Relaxed structures from a DFT study of the aqueous cleavage of the Al-O bond of Al(OH)2(H2O)-OAl(OH)2(H2O) (a cluster model of Al2O3) by oxalic acid; 3 further explicit waters

They can include metastable forms and fragments. Learned potentials proposed many of the starting structures.

An intermediate (2 Al, 2 C, 16 H and 14 O atoms, singlet), relaxed in B3LYP-D4 in a continuum of water:
34
pbc="F F F"
O 2.247 0.353 2.976
Al 0.818 0.163 1.993
O 0.375 -1.56 2.031
O -0.518 1.258 2.371
O 1.123 0.57 0.279
Al -0.15 0.777 -1.093
O -1.129 2.101 -0.011
O 0.885 1.961 -1.977
O -1.595 0.947 -2.417
O -2.049 -2.268 1.795
C -2.894 -1.918 0.864
O -4.037 -2.341 0.832
C -2.409 -0.924 -0.234
O -3.214 -0.631 -1.129
O -1.219 -0.498 -0.113
O 3.315 1.585 -1.012
O 0.979 -2.762 -0.371
O 0.529 -0.793 -2.05
H 2.516 1.248 3.224
H -1.088 -1.887 1.769
H -1.194 0.994 3.01
H 3.674 2.401 -0.634
H -0.847 3.019 -0.144
H 0.639 2.207 -2.877
H -2.369 0.377 -2.133
H 0.744 -1.576 -1.447
H 0.815 -2.36 0.519
H -1.008 1.891 0.974
H 1.903 -3.053 -0.355
H 2.024 0.867 0.014
H 0.685 -2.083 2.784
H 2.501 1.862 -1.521
H 1.319 -0.625 -2.587
H -1.372 0.698 -3.328

The products' complex (2 Al, 2 C, 16 H and 14 O atoms, singlet), relaxed in B3LYP-D4 in a continuum of water:
34
pbc="F F F"
O -1.067 -0.383 -4.56
Al -0.567 -0.244 -2.893
O 0.913 -1.171 -2.596
O -0.329 1.436 -2.345
O -1.687 -0.96 -1.699
Al 0.706 0.133 1.098
O -1.12 0.118 0.597
O 1.074 -1.374 -0.013
O 1.18 1.346 -0.292
O 3.79 -0.616 3.371
C 2.713 -0.508 2.795
O 2.472 0.225 1.761
C 1.447 -1.288 3.281
O 0.414 -1.056 2.548
O 1.493 -2.026 4.261
O 0.252 1.656 2.266
O -2.055 2.585 1.258
O -0.892 -3.169 -0.278
H -1.762 0.204 -4.885
H 1.716 -0.898 -3.059
H -0.013 2.08 -2.995
H 0.972 2.282 2.442
H -1.387 -0.301 -0.288
H 1.128 -1.241 -1.017
H 2.103 1.337 -0.591
H 0.583 1.424 -1.132
H -2.634 -0.901 -1.887
H -1.636 0.951 0.707
H -0.547 2.189 2.018
H -1.491 -3.274 0.478
H -2.84 2.732 1.809
H 0.426 -2.126 0.076
H -1.302 -2.462 -0.836
H -2.054 3.301 0.602

The products' complex (2 Al, 2 C, 16 H and 14 O atoms, singlet), relaxed in B3LYP-D4 in a continuum of water:
34
pbc="F F F"
O 1.217 -0.817 -3.032
Al 0.013 0.435 -3.389
O -0.14 0.633 -5.117
O -1.467 -0.078 -2.548
O 0.555 1.875 -2.504
Al 0.498 -0.208 0.788
O 1.772 -0.741 -0.547
O -0.9 -0.971 -0.248
O -0.771 0.362 2.157
O 3.319 -0.424 3.498
C 2.393 -0.561 2.704
O 1.957 0.327 1.88
C 1.601 -1.905 2.609
O 0.663 -1.861 1.724
O 1.876 -2.862 3.324
O -1.971 -1.906 2.898
O 0.315 1.496 0.008
O -1.921 2.589 1.105
H 1.084 -1.711 -3.375
H -0.797 1.257 -5.452
H -2.24 0.504 -2.559
H -2.018 -2.108 3.846
H 1.551 -0.807 -1.551
H -0.941 -1.938 -0.302
H -1.337 -0.374 2.519
H -1.355 1.127 1.942
H 1.38 2.303 -2.773
H 2.669 -0.384 -0.466
H -1.157 -2.344 2.586
H -1.925 3.448 1.558
H -0.466 2.037 0.275
H -1.161 -0.594 -1.177
H -2.759 2.546 0.617
H 0.463 1.653 -0.997

The reactants' complex (2 Al, 2 C, 16 H and 14 O atoms, singlet), relaxed in B3LYP-D4 in a continuum of water:
34
pbc="F F F"
O -0.968 0.576 2.35
Al -1.651 0.509 0.726
O -3.013 -0.604 0.706
O -2.052 2.06 -0.01
O -0.267 -0.193 -0.186
Al 1.372 -1.083 0.265
O 2.024 0.654 0.853
O 1.919 -0.72 -1.569
O 2.933 -1.924 0.537
O 1.184 2.671 -0.529
C 0.849 2.507 -1.728
O 1.189 1.583 -2.506
C -0.084 3.582 -2.317
O -1.286 3.671 -1.801
O 0.294 4.319 -3.217
O 0.739 -1.318 2.102
O 0.47 -2.723 -0.288
O -2.052 -3.078 0.305
H -1.51 2.976 -1.061
H -3.733 -0.436 0.083
H -2.932 2.411 0.19
H -1.565 0.627 3.109
H 2.982 0.7 0.989
H 0.334 -2.178 2.298
H 3.051 -2.317 1.41
H 1.72 0.204 -1.938
H -2.455 -2.181 0.481
H 1.754 1.457 0.294
H 0.064 -0.608 2.377
H -0.435 -0.226 -1.14
H 0.952 -3.545 -0.111
H 2.85 -0.916 -1.756
H -0.5 -2.875 -0.042
H -2.179 -3.583 1.122
